Calculations on a 2D sheet of Re₂SSeTe₂ (P-1) (layer count 3) with r2SCAN+D3(BJ) yield a mean NN distance of 2.480 Å, a vertical distance between the top and bottom atoms of 16.53 Å and a mean interlayer d-spacing of 6.542 Å.